Computed values

[hybrid DFT (HSE06)] elemental silicon, substitutional Mn (Mn_Si), charge -2, spin 5/2, about Td symmetry, nucleus: Mn with 4 Si at 2.43 to 2.44 Å, part of the defect and with the most spin (remark: transition-metal guests' couplings missed their lab check; the orbital term is left out, and may be large): lowest-magnitude ⁵⁵Mn principal HFCC A_ii = -47.9 MHz, intermediate-magnitude principal value of the ⁵⁵Mn hyperfine tensor = -47.9 MHz, ⁵⁵Mn principal hyperfine coupling constant (largest in magnitude) = -47.9 MHz, core contribution to the isotropic hyperfine coupling A_iso(⁵⁵Mn) = -211 MHz